First-principles data

Ho₄SnTe₃ in I4/mmm, tetragonal
functional: r2SCAN+rVV10
remark: 4f moments left out
total magnetic moment per atom: 0.00 μ_B/atom

F₆MgMnNa₂ in Pna2₁, orthorhombic
functional: r2SCAN+U
total magnetic moment per atom: 0.00 μ_B/atom

Au₃In₂Tb in P6₃/mmc, hexagonal
functional: DFT (r2SCAN)
remark: 4f moments left out
total magnetic moment per atom: 0.00 μ_B/atom

Al₃LaPt in I4mm, tetragonal
functional: DFT (r2SCAN)
total magnetic moment per atom: 0.00 μ_B/atom

Th2ZrS6 in P-62m
functional: r2SCAN+rVV10
total magnetic moment per atom: 0.00 μ_B/atom

Al₂Be₂MgN₄ in P3̄m1, trigonal
functional: hybrid DFT (HSE06)
total magnetic moment per atom: 0.00 μ_B/atom

LiTiZn2 in Fm-3m
functional: DFT (PBEsol)
total magnetic moment per atom: 0.00 μ_B/atom

Co3Pt in Pm-3m
functional: DFT (r2SCAN)
total magnetic moment per atom: 1.60 μ_B/atom

Be2SnGeP4 in P2221
functional: DFT (r2SCAN)
total magnetic moment per atom: 0.00 μ_B/atom

Ca2Hg2Ti3GeO12 in P21/c
functional: r2SCANh
total magnetic moment per atom: 0.00 μ_B/atom

AlGaN₄SiZn in Pc, monoclinic
functional: r2SCAN+rVV10
total magnetic moment per atom: 0.00 μ_B/atom

SnTe₃Tl₂ in Immm, orthorhombic
functional: r2SCAN+rVV10
total magnetic moment per atom: 0.00 μ_B/atom

antimony(III) phosphate in I4₁/amd, tetragonal
functional: DFT (r2SCAN)
total magnetic moment per atom: 0.00 μ_B/atom

C₃Sc₄ in I4̄3d, cubic
functional: hybrid DFT (HSE06)
total magnetic moment per atom: 0.00 μ_B/atom

Ac₂MgO₄ in I4/mmm, tetragonal
functional: DFT (r2SCAN)
total magnetic moment per atom: 0.00 μ_B/atom

Cu₃Ga in Pm3̄m, cubic
functional: DFT (r2SCAN)
total magnetic moment per atom: 0.00 μ_B/atom

Cu₃F₄O in C2/c, monoclinic
functional: hybrid DFT (HSE06)
total magnetic moment per atom: 0.00 μ_B/atom

BOs₃Pa in Pm3̄m, cubic
functional: r2SCAN+rVV10
total magnetic moment per atom: 0.00 μ_B/atom

Al₂Ca₂Ge₂Sr in Immm, orthorhombic
functional: DFT (r2SCAN)
total magnetic moment per atom: 0.00 μ_B/atom

PdSiSe3 in C2/m
functional: r2SCAN+rVV10
total magnetic moment per atom: 0.00 μ_B/atom

BrORh in Pmmn, orthorhombic
functional: optB86b-vdW
total magnetic moment per atom: 0.00 μ_B/atom

calcium chromite in Fd3̄m, cubic
functional: r2SCAN+U
total magnetic moment per atom: 0.86 μ_B/atom

Cu₅Te₄ in Amm2, orthorhombic
functional: DFT (r2SCAN)
total magnetic moment per atom: 0.00 μ_B/atom

AlMoSi in P3₁12, trigonal
functional: DFT (r2SCAN)
total magnetic moment per atom: 0.00 μ_B/atom